Compound, System, Theory, Remark, Result
"amorphous Si2N2O with NH2, OH and NH surface densities of 1.7, 3.4 and 3.4 nm⁻², respectively", "etch step (*NH)2(*O)SiF + HF(g) → (*NH)(*O)SiF2 + *NH2 (HF breaking the Si-N back bond), at the Si that starts bonded to F at 1.59, O at 1.64, N at 1.69 and N at 1.71 Å, whose 1.71 Å bond breaks, 1.18 nm² cell", rev-vdW-DF2//r²SCAN+rVV10, "r2SCAN+rVV10 missed its lab check on barriers; a higher saddle may lie on the way; its edge-sharing tetrahedra may be unusually reactive; one patch of a glass that a learned potential made; one site of one small amorphous model; the surface is metastable, as it has a lower form", activation energy E_a with respect to the adsorbed reactant state 1.20 eV
"Si0.5Ge0.5(100)-(2×1), with one H on each dimer atom", "etch step (*Si)Ge(OH)3 + H2O(g) + H2O(g) → *SiH + Ge(OH)4(g) + H2O(g) (H2O breaking the last Ge-Si back bond, with a second H2O as the proton's relay; once the site has reacted with 2 H2O), at the Ge that starts bonded to O at 1.78, O at 1.79, O at 1.80 and Si at 2.40 Å, whose 2.40 Å bond breaks, 1.22 nm² cell", r²SCAN+rVV10, this method missed its lab check on barriers; one random arrangement of the alloy; the relay never takes the proton, activation energy E_a with respect to the adsorbed reactant state 2.01 eV; ΔE_TS vs. isolated reactants 1.00 eV
H/Ge(111) at a coverage of one H on every top-layer Ge atom, "etch step (*Ge)SiF3 + HF(g) → *GeH + SiF4(g) (HF breaking the last Si-Ge back bond), 1.25 nm² cell", rev-vdW-DF2//r²SCAN+rVV10, r2SCAN+rVV10 missed its lab check on barriers, activation energy E_a with respect to the adsorbed reactant state 1.38 eV; ΔE_TS vs. isolated reactants 1.19 eV; backward barrier from the surface-bound products 2.27 eV
bare GaAs(110), "etch step *GaBr + HBr(g) → *GaBr-Br + H (on 1 As), where Br is shared with Ga (HBr splitting its H-Br bond; once the site has reacted with 1 HBr), 1.35 nm² cell", rev-vdW-DF2//r²SCAN+rVV10, not checked against measurements; a barrierless path may exist; a higher saddle may lie on the way; the molecule first splits at other atoms; the saddle covers only a later part of the step, activation energy relative to the start of the reaction path 0.79 eV; ΔE_TS vs. isolated reactants -0.45 eV
α-cristobalite SiO2(101) terminated by 4.9 non-geminal single silanol groups per nm², "reaction O-VO(OiPr)2* + H → O-VO(OiPr)(OCMe2)* + H2 (hydrogen abstraction by a radical; following O-H* + VO(OiPr)3 → O-VO(OiPr)2* + iPrOH; the grafted V is bonded to one O of the surface), 1.63 nm² cell", HSE06-D3(BJ)//r²SCAN+rVV10, not checked against measurements, "energy barrier measured from the adsorbed state 0.06 eV; energy of the transition state above the separated reactants 0.12 eV; backward barrier from the adsorbed products 1.65 eV; overall reaction barrier, maximum energy rise from any state to a subsequent state, including product desorption 0.12 eV"
H/Si(110) at a coverage of one H on every top-layer Si atom, "etch step (*Si)(*SiH)2SiH + Br(g) → (*Si)(*SiH)2Si• + HBr(g) (Br• taking H), 1.25 nm² cell", r²SCAN+rVV10, this method missed its lab check on barriers; no saddle was found; semilocal DFT tends to lower or remove radicals' barriers, "activation energy relative to the start of the reaction path 0.00 eV; effective barrier (largest energy rise from an earlier to a later state along the pathway, including desorption) 0.31 eV"
hydroxylated monoclinic HfO2 (-111) surface with 2.3 terminal OH/nm² and 2.3 bridging OH/nm², "etch step HCl(g) → Cl (on 1 Hf) + H (on 1 O), with the surface's H-O formed, and O-H parted (HCl splitting its H-Cl bond, starting over Hf and O), 1.31 nm² cell", r²SCAN+rVV10, not checked against measurements; no saddle was found; the barrier from the intact adsorbed state is unknown, activation energy from the initial state 0.00 eV
"Ta(110) surface, no adsorbates or surface termination groups", "reaction Cl* + SiMe3* → SiMe3Cl (ligand's removal by a reducing agent's fragment; following SiMe3Cl → SiMe3* + Cl*; the grafted Si is bonded to three Ta of the surface), 1.23 nm² cell", rev-vdW-DF2//r²SCAN+rVV10, not checked against measurements, "activation barrier 1.98 eV; overall reaction barrier, maximum energy rise from any state to a subsequent state, including product desorption 2.49 eV"